Simulation summary

* Li$_8$Ta$_2$O$_9$ (space group P$\bar{1}$): r²SCAN 5d-projected electron count per Ta site in the occupied bands 2.4, mean energy of the filled tantalum 5d states measured from the valence band edge -3.35 eV, 2p-projected electron count per O site in the occupied bands 5.1, mean energy of the filled oxygen 2p states measured from the valence band edge -1.80 eV
* La$_3$Ni$_2$Zn$_2$Si$_4$ (space group Immm): r²SCAN perceptual lightness L* 74, CIE a* -1, b* coordinate in CIELAB colour space 6, C* value in CIELAB color space 6
* Cs4OsO4 (space group I4/m): r2SCAN shifted to the HSE06 gap calculated absorption threshold measured from the band-gap energy 0.62 eV, direct absorption edge (α = 10 μm⁻¹) 2.91 eV, α$_{direct}$ at λ = 589 nm 0.00 per μm, theoretical maximum power conversion efficiency of a 0.5 μm thick solar cell from direct absorption 2.4 %
* Sc$_4$Ag$_2$ZnGa (space group R$\bar{3}$m): r²SCAN Drude plasma energy ħΩ_p 3.94 eV, RMS Fermi velocity 4.18 ×10⁵ m/s, ρλ 14.1 ×10⁻¹⁶ Ω m², min. plasma freq. 3.93 eV, highest plasma frequency ω$_p$ in any direction 3.96 eV, resistivity–mean free path product along the best axis 13.9 ×10⁻¹⁶ Ω m²
* La$_2$NiGaSi$_2$ (space group Imm2): r²SCAN interband imaginary permittivity ε″ at 3 eV 12, interband imaginary permittivity ε″ at 5 eV 9.5
* TiNbZn (space group P4/nmm): r²SCAN average Bader volume of Ti 12.5 Å³, average Bader volume of Nb 19.2 Å³, average Bader volume of Zn 17.7 Å³
* C$_{11}$H$_{15}$N$_3$O$_6$ (space group P$\bar{1}$): HSE06 calculated minimum direct band gap 2.66 eV, calculated E$_{gap}$ with SO coupling 2.65 eV
* Cs2BeO2 (space group P21/c): r²SCAN electron DOS effective mass 0.42 m0, effective DOS N$_c$ (T = 300 K) 6.8e+18 cm^-3, energy offset of the second conduction band from the first 0.92 eV, hole effective mass 7.2 m0, effective hole mass for density of states calculations 8.1 m0, effective DOS N$_v$ (T = 300 K) 5.7e+20 cm^-3